First-principles data

- 3C-carborundum [F-43m, cubic], Br atom occupying a C lattice site (BrC), +3 charge state, 1 × 10²⁰ defects per cm³, excluding phonon scattering by free carriers: HSE06 (partly with r2SCAN force constants) + T-matrix and Boltzmann transport (remark: the same calculation in r2SCAN missed its lab check on dopants that give free carriers; the defect's scattering is probably a little low; may not be converged in the phonon mesh; from a small supercell, whose images affect the defect strongly) lattice thermal conductivity at 300 K with defect scattering from force-constant changes only 310 W/(m·K)
- silver on the boron site in freestanding monolayer h-BN: r2SCAN+rVV10 (remark: depends on the cell's size; a lower bound, as the guest's own compounds aren't counted; not checked against measurements) E_form of the neutral defect, B-rich, Ag reference: fcc bulk 9.39 eV, E_form of the neutral defect, N-rich, Ag reference: fcc bulk 6.70 eV
- P42/nmc HfO2 containing 6.25 cation% Y, 6.25 cation% Sc and compensating vacancies on 3.12% of O sites, zero stress, one Hf28Y2Sc2O62 special quasirandom structure (SQS): PBEsol (remark: the same calculation in r2SCAN+rVV10 missed its lab check; the tetragonal cell is distorted, and is tetragonal only on average) total energy difference with respect to the polar Pca2_1 polymorph -8.9 meV per formula unit
- CH3CH2CH(ads) → CH3CH2C(ads) + H(ads) on Si-terminated C54-phase TiSi2(111): rev-vdW-DF2 C–H distance in the transition state, breaking bond 1.66 Å, abs(ν_imag) at the TS, rigid slab 907 cm⁻¹, total net Bader charge of the adsorbed species in the TS geometry -1.71 e, ZPE(TS) − ZPE(reactant state) -0.14 eV
- breakdown of SiBr3CH3 already adsorbed on tungsten (110) into SiBr3* and CH3*: harmonic transition-state theory on rev-vdW-DF2 (remark: this method missed its lab check on barriers; the path may rise further; only an estimate, as no saddle converged; further bonds break past the saddle) log10 of the forward rate constant in s⁻¹ at 200 °C 11.3, log10 of the forward rate constant in s⁻¹ at 300 °C 11.5, log10 of the forward rate constant in s⁻¹ at 400 °C 11.6, common logarithm of the rate constant of the back reaction in s⁻¹ per site, at 300 °C and unit coverages -3.5, log10 of the reactive uptake coefficient per gas-surface collision at T = 300 °C 0.0
- aluminum and fluorine co-doped monoclinic HfO2 (P21/c) with cation-site and anion-site dopant fractions of 6.25% and 3.12% respectively, zero stress, one Hf30Al2O62F2 special quasirandom structure (SQS): r2SCAN+rVV10 effective coordination number around Al 5.6, average length of bonds to Al 1.935 Å, effective coordination number around Hf 6.6, average length of bonds to Hf 2.119 Å, effective coordination number around O 3.3, average length of bonds to O 2.107 Å
- reaction AlFI(a) → AlF(a) + I(a) on Al-terminated γ-TiAl(110): harmonic transition-state theory on r2SCAN+rVV10//rev-vdW-DF2 (remark: the same calculation in rev-vdW-DF2 missed its lab check on barriers; the slab's lower magnetic state isn't used) log10 of the forward rate constant in s⁻¹ at 200 °C 9.5, log10 of the forward rate constant in s⁻¹ at 300 °C 10.1, log10 of the forward rate constant in s⁻¹ at 400 °C 10.5, common logarithm of the rate constant of the back reaction in s⁻¹ per site, at 300 °C and unit coverages 12.1
- C6H6* on Si-terminated Mo3Si(110): optB88-vdW//rev-vdW-DF2 (remark: the same calculation in rev-vdW-DF2 missed its lab check) binding energy to the surface (negative if bound) -0.62 eV, E_f (vs. CH4(g), H2(g)) 5.66 eV
- trinickel aluminide [Pm-3m, cubic], Cl_i diffusion, highest-energy TS for 3D migration, Cl coordination: 3 Ni + 1 Al: r2SCAN (remark: run without spin, though r2SCAN would give the crystal moments; rough, from a coarse k-mesh) relaxation volume 23.7 Å^3
- Mo(110) with adsorbed N2: detailed balance with unit sticking on r2SCAN+rVV10//rev-vdW-DF2 (remark: the same calculation in rev-vdW-DF2 missed its lab check on binding energies) log10 of the thermal desorption rate constant k_des in s⁻¹ at 200 °C -2.6, log10 of the thermal desorption rate constant k_des in s⁻¹ at 300 °C 0.7, log10 of the thermal desorption rate constant k_des in s⁻¹ at 400 °C 3.0
- breakdown of CHCHCHCCHCH already adsorbed on ruthenium (10-11) into CHCHCCH* and C2H2*: rev-vdW-DF2 (remark: not checked against measurements) ΔE_rxn (species adsorbed separately) -0.24 eV
- Al(EtCp)Cl2 adsorbed on Al/Ir-terminated IrAl(110): optB88-vdW//rev-vdW-DF2 (remark: the same calculation in rev-vdW-DF2 missed its lab check) binding energy to the surface (negative if bound) -2.97 eV, formation energy relative to Al(s), CH4(g), HCl(g) and H2(g) 1.51 eV
- amorphous InGaZnO4, O atom (bonded to 3 Ga; 3.66 Å from the defect) at an O vacancy holding two H (charge +2; as one H on metal and a hydroxyl; the missing O was bonded to 2 In and 1 Ga; nearest metals Ga at 1.8 Å, In at 2.1 Å, In at 3.0 Å, Ga at 3.7 Å and Ga at 3.7 Å): r2SCAN (remark: such values missed their lab check; a learned potential made the glass) ¹⁷O QCC (C_Q) 4.87 MHz, electric-field-gradient (EFG) asymmetry η 0.40
- NaAlGe [P4/nmm, tetragonal], after r2SCAN structural relaxation: LAK ⟨v_F⟩ 4.66 ×10⁵ m/s
- free-standing (011) slab of polar orthorhombic (Pca21) HfO2 with 8 cation layers, P along c, 1 Cl⁻ added to the P+ surface and 1 H⁺ to the P− surface per 37 Å²: r2SCAN+rVV10 (remark: the same calculation in HSE06 missed its lab check; sensitive to the arrangement of H; the k-mesh can miss a band edge) ionization energy from the bulk VBM at the positive polar surface 8.90 eV, ionization energy (IE) from the bulk VBM at the face with negative polarization charge 6.18 eV
- In-Ga-Zn oxide (amorphous, 4:2:3 metal atomic ratio), In atom (neighbours O at 2.19, 2.19, 2.20, 2.23 and 2.24 Å; H at 1.83 Å; nearest metal Ga at 2.95 Å; 1.83 Å from the defect) at an O vacancy holding one H (charge -1; as H on metal; the missing O was bonded to 3 In; nearest metals In at 1.4 Å, In at 2.1 Å, In at 2.3 Å, Zn at 2.9 Å and Zn at 3.3 Å): r2SCAN (remark: such values missed their lab check, which had only other elements; a learned potential made the glass; it may ionize in a larger cell; metals trap two of the electrons, and in HSE06 such forms are almost never as stable as charge +1) nuclear quadrupole interaction constant C_Q(¹¹⁵In) -182 MHz, electric-field-gradient (EFG) asymmetry η 0.73